Task: estimate the DFT (r2SCAN) result for AuCsO₂ [Cmcm].
Answer: density 6.09 g/cm³, energy above competing phases -102 meV/atom and cohesive energy 3.34 eV/atom

Q: What does DFT (r2SCAN) give for RhLiB [Fddd]?
A: The density is 5.57 g/cm³, the energy above competing phases is -56 meV/atom, the cohesive energy is 4.92 eV/atom and the states at Fermi level is 0.10 per eV per atom.

Q: What does DFT (r2SCAN) give for Ru₂Sr₃O₇F₂ [P2/c]?
A: The density is 5.68 g/cm³, the energy above competing phases is 25 meV/atom and the cohesive energy is 5.26 eV/atom.

Q: What does DFT (r2SCAN) give for Co₅O₉ [Immm]?
A: The density is 5.80 g/cm³, the energy above competing phases is 121 meV/atom, the cohesive energy is 4.58 eV/atom and the states at Fermi level is 0.34 per eV per atom.

Q: What does DFT-PBE give for MnCr₃B₄ [Pmm2]?
A: The density is 6.32 g/cm³, the energy above competing phases is 17 meV/atom, the cohesive energy is 5.66 eV/atom and the states at Fermi level is 0.64 per eV per atom.

Q: What does r2SCAN+U give for Fe₂CuLi₃O₆ [C2/m]?
A: The density is 4.52 g/cm³ and the energy above competing phases is 29 meV/atom.

Q: What does DFT-PBE give for PbGeTeS [Pmn2₁]?
A: The density is 6.52 g/cm³, the energy above competing phases is 37 meV/atom and the cohesive energy is 3.34 eV/atom.

Q: What does DFT (r2SCAN) give for IrSeI [F4̄3m]?
A: The density is 8.04 g/cm³, the energy above competing phases is 25 meV/atom and the cohesive energy is 3.92 eV/atom.

Q: What does r2SCAN+rVV10 give for EuSnS2 [Pmc21]?
A: The density is 5.53 g/cm³, the energy above competing phases is 41 meV/atom, the cohesive energy is 4.47 eV/atom and the states at Fermi level is 0.07 per eV per atom.

Task: estimate the r2SCAN+rVV10 result for AgKS [P4/nmm].
Answer: density 4.30 g/cm³, energy above competing phases 10 meV/atom and cohesive energy 3.16 eV/atom

Task: estimate the DFT-PBEsol result for PbRh₂Y [Fm3̄m].
Answer: density 11.39 g/cm³ and states at Fermi level 1.26 per eV per atom

Task: estimate the DFT (r2SCAN) result for Al₈Fe₄Ta [I4/mmm].
Answer: density 5.78 g/cm³, cohesive energy 4.52 eV/atom and states at Fermi level 0.42 per eV per atom

Task: estimate the r2SCAN+rVV10 result for titanium(III) oxychloride [Pmmn].
Answer: density 3.26 g/cm³, energy above competing phases 5 meV/atom and cohesive energy 5.70 eV/atom
Measurements on it find a density of 3.14 g/cm³ (298 K).

Q: What does DFT (r2SCAN) give for Ba4Bi2O [I4/mmm]?
A: The density is 6.21 g/cm³, the energy above competing phases is 6 meV/atom and the cohesive energy is 3.92 eV/atom.

Task: estimate the DFT (r2SCAN) result for dicalcium cuprate [Immm].
Answer: density 4.28 g/cm³, energy above competing phases -6 meV/atom and cohesive energy 5.18 eV/atom
Measurements on Ca2CuO3 (Immm) find a density of 4.28 g/cm³ (single crystal, directly measured density).

Task: estimate the r2SCAN+rVV10 result for TaTl₂KTe₄ [I4̄2m].
Answer: density 6.53 g/cm³, energy above competing phases 7 meV/atom and cohesive energy 3.55 eV/atom

Q: What does DFT (r2SCAN) give for Cu₂PbO₄ [I4₁/a]?
A: The density is 8.65 g/cm³ and the energy above competing phases is 4 meV/atom.

Task: estimate the r2SCAN+rVV10 result for Rb2La(N3)Te2 [P-3m1].
Answer: density 3.91 g/cm³ and cohesive energy 4.12 eV/atom

Task: estimate the DFT (r2SCAN) result for YFe4Al4Si4 [I4/mmm].
Answer: density 5.06 g/cm³, cohesive energy 4.64 eV/atom and states at Fermi level 0.27 per eV per atom

Task: estimate the DFT (r2SCAN) result for cesium nickel trichloride [P6₃/mmc].
Answer: density 3.68 g/cm³, energy above competing phases -57 meV/atom and cohesive energy 3.46 eV/atom

Task: estimate the DFT (r2SCAN) result for Sr2SmNbO6 [P21/c].
Answer: density 5.88 g/cm³ and energy above competing phases -10 meV/atom

Task: estimate the DFT-PBE result for PtNiMn₂ [I4/mmm].
Answer: density 11.41 g/cm³, energy above competing phases -9 meV/atom, cohesive energy 4.85 eV/atom and states at Fermi level 0.14 per eV per atom

Task: estimate the r2SCAN+rVV10 result for BiLuO₂Se [Cmcm].
Answer: density 9.51 g/cm³, energy above competing phases 144 meV/atom and cohesive energy 5.31 eV/atom

Task: estimate the r2SCAN+D3 result for Ti₂PBr₂ [R3̄m].
Answer: density 4.63 g/cm³, energy above competing phases 19 meV/atom and states at Fermi level 0.22 per eV per atom